Computed values

O_i near the a-Al2O3/bixbyite In2O3(001) interface, 7.5 Å into the bixbyite In2O3 from interface 1, bonded to 1 In + 2 O at charge +2, bonded to 4 In at charge -2, Fermi level at the VBM of bixbyite In2O3, against O2 molecules
functional: r2SCAN
remark: one site in one model; not checked against measurements
formation energy, charge state 0: 1.61 eV

a-InGaZnO4:O_i, at a site where it rests at charge 0 as a peroxide ion, with O bonded to Ga at 2.04 Å, Zn at 2.16 Å, In at 2.27 Å, and O bonded to Ga at 2.06 Å, Ga at 2.15 Å, In at 2.42 Å, Fermi level at the conduction band minimum, against ½O2
functional: HSE06 (relaxed in HSE06)
remark: a learned potential made the glass; not checked against measurements, and a related check on crystals missed; one site in one model; includes a lasting rearrangement of the glass
formation energy of the defect in the -2 charge state: -1.24 eV